First-principles data

Task: estimate the scalar-relativistic ωB97M-V result for an isolated Li⁰–N⁰ atom pair (energies in the center-of-mass system, classical scattering by the repulsive branch of the lowest state identified) (remark: not checked against measurements).
Answer: momentum-transfer cross section (at 100 eV) 0.740 Å², momentum-transfer cross section (at 300 eV) 0.332 Å², momentum-transfer cross section (at 1000 eV) 0.112 Å² and momentum-transfer cross section (at 3000 eV) 0.0307 Å²

Task: estimate the scalar-relativistic r²SCAN result for an isolated Ar⁰–Zr⁰ atom pair (energies in the center-of-mass system, classical scattering by the repulsive branch of the lowest state identified) (remark: not checked against measurements).
Answer: momentum-transfer cross section (at 100 eV) 4.26 Å², momentum-transfer cross section (at 300 eV) 2.51 Å², momentum-transfer cross section (at 1000 eV) 1.24 Å² and momentum-transfer cross section (at 3000 eV) 0.591 Å²

Q: What does scalar-relativistic Hartree-Fock give for an isolated P⁰–As⁰ atom pair (energies in the center-of-mass system, classical scattering by the repulsive branch of the lowest state identified) (remark: not checked against measurements)?
A: The momentum-transfer cross section (at 100 eV) is 3.49 Å², the momentum-transfer cross section (at 300 eV) is 1.98 Å², the momentum-transfer cross section (at 1000 eV) is 1.00 Å² and the momentum-transfer cross section (at 3000 eV) is 0.468 Å².

Q: What does scalar-relativistic MP2 give for an isolated pair of neutral B and Cs atoms (lowest electronic state found, classical scattering by the repulsive part of the potential, by centre-of-mass energy) (remark: not checked against measurements)?
A: The momentum-transfer cross section (at 100 eV) is 3.11 Å² and the momentum-transfer cross section (at 300 eV) is 1.66 Å².

Q: What does scalar-relativistic LDA give for an isolated Be⁰–Xe⁰ atom pair (energies in the center-of-mass system, classical scattering by the repulsive branch of the lowest state identified) (remark: not checked against measurements)?
A: The momentum-transfer cross section (at 100 eV) is 2.87 Å², the momentum-transfer cross section (at 300 eV) is 1.47 Å², the momentum-transfer cross section (at 1000 eV) is 0.636 Å² and the momentum-transfer cross section (at 3000 eV) is 0.258 Å².

Q: What does scalar-relativistic r²SCAN give for an isolated Hf⁰–Au⁰ atom pair (energies in the center-of-mass system, classical scattering by the repulsive branch of the lowest state identified) (remark: not checked against measurements)?
A: The momentum-transfer cross section (at 100 eV) is 5.38 Å², the momentum-transfer cross section (at 300 eV) is 3.61 Å², the momentum-transfer cross section (at 1000 eV) is 2.18 Å² and the momentum-transfer cross section (at 3000 eV) is 1.29 Å².

Q: What does scalar-relativistic MP2 give for an isolated Al⁰–Zr⁰ atom pair (energies in the center-of-mass system, classical scattering by the repulsive branch of the lowest state identified) (remark: not checked against measurements; less sure, as one determinant describes the pair poorly)?
A: The momentum-transfer cross section (at 100 eV) is 3.84 Å², the momentum-transfer cross section (at 300 eV) is 2.17 Å², the momentum-transfer cross section (at 1000 eV) is 1.04 Å² and the momentum-transfer cross section (at 3000 eV) is 0.488 Å².

Task: estimate the scalar-relativistic Hartree-Fock result for an isolated Al⁰–Cs⁰ atom pair (energies in the center-of-mass system, classical scattering by the repulsive branch of the lowest state identified) (remark: not checked against measurements).
Answer: momentum-transfer cross section (at 100 eV) 4.69 Å², momentum-transfer cross section (at 300 eV) 2.56 Å², momentum-transfer cross section (at 1000 eV) 1.26 Å² and momentum-transfer cross section (at 3000 eV) 0.587 Å²

Task: estimate the scalar-relativistic Hartree-Fock result for an isolated H⁰–Mo⁰ atom pair (energies in the center-of-mass system, classical scattering by the repulsive branch of the lowest state identified) (remark: not checked against measurements).
Answer: momentum-transfer cross section (at 100 eV) 1.10 Å², momentum-transfer cross section (at 300 eV) 0.516 Å², momentum-transfer cross section (at 1000 eV) 0.173 Å² and momentum-transfer cross section (at 3000 eV) 0.0544 Å²

Task: estimate the scalar-relativistic PBE0 result for an isolated Ga⁰–Y⁰ atom pair (energies in the center-of-mass system, classical scattering by the repulsive branch of the lowest state identified) (remark: not checked against measurements).
Answer: momentum-transfer cross section (at 100 eV) 4.28 Å², momentum-transfer cross section (at 300 eV) 2.60 Å², momentum-transfer cross section (at 1000 eV) 1.42 Å² and momentum-transfer cross section (at 3000 eV) 0.752 Å²

Task: estimate the scalar-relativistic ωB97M-V result for an isolated Sc⁰–Hg⁰ atom pair (energies in the center-of-mass system, classical scattering by the repulsive branch of the lowest state identified) (remark: not checked against measurements).
Answer: momentum-transfer cross section (at 100 eV) 4.65 Å², momentum-transfer cross section (at 300 eV) 2.86 Å², momentum-transfer cross section (at 1000 eV) 1.58 Å² and momentum-transfer cross section (at 3000 eV) 0.838 Å²

Q: What does scalar-relativistic MP2 give for an isolated system of two neutral molybdenum atoms (energies in the center-of-mass system, classical scattering by the repulsive branch of the lowest state identified) (remark: not checked against measurements; less sure, as one determinant describes the pair poorly; far from CCSD(T), as second order isn't enough)?
A: The momentum-transfer cross section (at 100 eV) is 4.32 Å², the momentum-transfer cross section (at 300 eV) is 2.96 Å², the momentum-transfer cross section (at 1000 eV) is 1.74 Å² and the momentum-transfer cross section (at 3000 eV) is 0.918 Å².

Task: estimate the scalar-relativistic MP2 result for an isolated Ru⁰–Rh⁰ atom pair (energies in the center-of-mass system, classical scattering by the repulsive branch of the lowest state identified) (remark: not checked against measurements; less sure, as one determinant describes the pair poorly; far from CCSD(T), as second order isn't enough).
Answer: momentum-transfer cross section (at 100 eV) 4.44 Å², momentum-transfer cross section (at 300 eV) 3.02 Å², momentum-transfer cross section (at 1000 eV) 1.80 Å² and momentum-transfer cross section (at 3000 eV) 0.982 Å²

Q: What does scalar-relativistic LDA give for an isolated Ta⁰–Re⁰ atom pair (energies in the center-of-mass system, classical scattering by the repulsive branch of the lowest state identified) (remark: not checked against measurements)?
A: The momentum-transfer cross section (at 100 eV) is 4.86 Å², the momentum-transfer cross section (at 300 eV) is 3.41 Å², the momentum-transfer cross section (at 1000 eV) is 2.11 Å² and the momentum-transfer cross section (at 3000 eV) is 1.26 Å².

Q: What does scalar-relativistic PBE0 give for an isolated B⁰–Xe⁰ atom pair (energies in the center-of-mass system, classical scattering by the repulsive branch of the lowest state identified) (remark: not checked against measurements)?
A: The momentum-transfer cross section (at 100 eV) is 3.10 Å², the momentum-transfer cross section (at 300 eV) is 1.64 Å², the momentum-transfer cross section (at 1000 eV) is 0.736 Å² and the momentum-transfer cross section (at 3000 eV) is 0.306 Å².

Task: estimate the scalar-relativistic PBE0 result for an isolated Br⁰–Hf⁰ atom pair (energies in the center-of-mass system, classical scattering by the repulsive branch of the lowest state identified) (remark: not checked against measurements).
Answer: momentum-transfer cross section (at 100 eV) 4.93 Å², momentum-transfer cross section (at 300 eV) 3.11 Å², momentum-transfer cross section (at 1000 eV) 1.73 Å² and momentum-transfer cross section (at 3000 eV) 0.968 Å²

Task: estimate the scalar-relativistic PBE0 result for an isolated Hf⁰–Re⁰ atom pair (energies in the center-of-mass system, classical scattering by the repulsive branch of the lowest state identified) (remark: not checked against measurements).
Answer: momentum-transfer cross section (at 100 eV) 4.92 Å², momentum-transfer cross section (at 300 eV) 3.41 Å², momentum-transfer cross section (at 1000 eV) 2.10 Å² and momentum-transfer cross section (at 3000 eV) 1.25 Å²

Task: estimate the scalar-relativistic LDA result for an isolated Pd⁰–Cs⁰ atom pair (energies in the center-of-mass system, classical scattering by the repulsive branch of the lowest state identified) (remark: not checked against measurements).
Answer: momentum-transfer cross section (at 100 eV) 5.26 Å², momentum-transfer cross section (at 300 eV) 3.51 Å², momentum-transfer cross section (at 1000 eV) 2.02 Å² and momentum-transfer cross section (at 3000 eV) 1.09 Å²

Q: What does scalar-relativistic ωB97M-V give for an isolated Ru⁰–Ir⁰ atom pair (energies in the center-of-mass system, classical scattering by the repulsive branch of the lowest state identified) (remark: not checked against measurements)?
A: The momentum-transfer cross section (at 100 eV) is 4.82 Å², the momentum-transfer cross section (at 300 eV) is 3.31 Å², the momentum-transfer cross section (at 1000 eV) is 2.00 Å² and the momentum-transfer cross section (at 3000 eV) is 1.13 Å².

Task: estimate the scalar-relativistic r²SCAN result for an isolated pair of neutral Y and Bi atoms (lowest electronic state found, classical scattering by the repulsive part of the potential, by centre-of-mass energy) (remark: not checked against measurements).
Answer: momentum-transfer cross section (at 100 eV) 5.96 Å², momentum-transfer cross section (at 300 eV) 3.72 Å², momentum-transfer cross section (at 1000 eV) 2.09 Å² and momentum-transfer cross section (at 3000 eV) 1.14 Å²

Task: estimate the scalar-relativistic MP2 result for an isolated Ta⁰–Tl⁰ atom pair (energies in the center-of-mass system, classical scattering by the repulsive branch of the lowest state identified) (remark: not checked against measurements).
Answer: momentum-transfer cross section (at 100 eV) 5.83 Å² and momentum-transfer cross section (at 300 eV) 3.81 Å²

Task: estimate the scalar-relativistic ωB97M-V result for an isolated Cd⁰–Hf⁰ atom pair (energies in the center-of-mass system, classical scattering by the repulsive branch of the lowest state identified) (remark: not checked against measurements).
Answer: momentum-transfer cross section (at 100 eV) 5.30 Å², momentum-transfer cross section (at 300 eV) 3.40 Å², momentum-transfer cross section (at 1000 eV) 1.98 Å² and momentum-transfer cross section (at 3000 eV) 1.12 Å²

Task: estimate the scalar-relativistic LDA result for an isolated Li⁰–Sr⁰ atom pair (energies in the center-of-mass system, classical scattering by the repulsive branch of the lowest state identified) (remark: not checked against measurements).
Answer: momentum-transfer cross section (at 100 eV) 2.12 Å², momentum-transfer cross section (at 300 eV) 1.03 Å², momentum-transfer cross section (at 1000 eV) 0.419 Å² and momentum-transfer cross section (at 3000 eV) 0.152 Å²

Task: estimate the scalar-relativistic LDA result for an isolated Ar⁰–Y⁰ atom pair (energies in the center-of-mass system, classical scattering by the repulsive branch of the lowest state identified) (remark: not checked against measurements).
Answer: momentum-transfer cross section (at 100 eV) 4.31 Å², momentum-transfer cross section (at 300 eV) 2.51 Å², momentum-transfer cross section (at 1000 eV) 1.22 Å² and momentum-transfer cross section (at 3000 eV) 0.583 Å²

Task: estimate the scalar-relativistic Hartree-Fock result for an isolated Sn⁰–Lu⁰ atom pair (energies in the center-of-mass system, classical scattering by the repulsive branch of the lowest state identified) (remark: not checked against measurements).
Answer: momentum-transfer cross section (at 100 eV) 5.61 Å², momentum-transfer cross section (at 300 eV) 3.54 Å², momentum-transfer cross section (at 1000 eV) 2.01 Å² and momentum-transfer cross section (at 3000 eV) 1.13 Å²

Task: estimate the scalar-relativistic PBE0 result for an isolated Br⁰–Mo⁰ atom pair (energies in the center-of-mass system, classical scattering by the repulsive branch of the lowest state identified) (remark: not checked against measurements).
Answer: momentum-transfer cross section (at 100 eV) 4.73 Å², momentum-transfer cross section (at 300 eV) 2.96 Å², momentum-transfer cross section (at 1000 eV) 1.57 Å² and momentum-transfer cross section (at 3000 eV) 0.828 Å²

Q: What does scalar-relativistic Hartree-Fock give for an isolated Zn⁰–Zr⁰ atom pair (energies in the center-of-mass system, classical scattering by the repulsive branch of the lowest state identified) (remark: not checked against measurements)?
A: The momentum-transfer cross section (at 100 eV) is 4.16 Å², the momentum-transfer cross section (at 300 eV) is 2.52 Å², the momentum-transfer cross section (at 1000 eV) is 1.40 Å² and the momentum-transfer cross section (at 3000 eV) is 0.747 Å².

Task: estimate the scalar-relativistic MP2 result for an isolated Ni⁰–Sn⁰ atom pair (energies in the center-of-mass system, classical scattering by the repulsive branch of the lowest state identified) (remark: not checked against measurements; far from CCSD(T), as second order isn't enough).
Answer: momentum-transfer cross section (at 100 eV) 4.32 Å² and momentum-transfer cross section (at 300 eV) 2.78 Å²

Q: What does scalar-relativistic CCSD(T) give for an isolated Ga⁰–Hf⁰ atom pair (energies in the center-of-mass system, classical scattering by the repulsive branch of the lowest state identified) (remark: not checked against measurements)?
A: The momentum-transfer cross section (at 100 eV) is 4.48 Å².

Task: estimate the scalar-relativistic r²SCAN result for an isolated Ni⁰–Hf⁰ atom pair (energies in the center-of-mass system, classical scattering by the repulsive branch of the lowest state identified) (remark: not checked against measurements).
Answer: momentum-transfer cross section (at 100 eV) 3.92 Å², momentum-transfer cross section (at 300 eV) 2.60 Å², momentum-transfer cross section (at 1000 eV) 1.54 Å² and momentum-transfer cross section (at 3000 eV) 0.866 Å²

Task: estimate the scalar-relativistic Hartree-Fock result for an isolated pair of neutral Kr and Nb atoms (lowest electronic state found, classical scattering by the repulsive part of the potential, by centre-of-mass energy) (remark: not checked against measurements).
Answer: momentum-transfer cross section (at 100 eV) 5.13 Å², momentum-transfer cross section (at 300 eV) 3.10 Å², momentum-transfer cross section (at 1000 eV) 1.60 Å² and momentum-transfer cross section (at 3000 eV) 0.835 Å²

Task: estimate the scalar-relativistic LDA result for an isolated N⁰–Ba⁰ atom pair (energies in the center-of-mass system, classical scattering by the repulsive branch of the lowest state identified) (remark: not checked against measurements).
Answer: momentum-transfer cross section (at 100 eV) 3.03 Å², momentum-transfer cross section (at 300 eV) 1.81 Å², momentum-transfer cross section (at 1000 eV) 0.867 Å² and momentum-transfer cross section (at 3000 eV) 0.391 Å²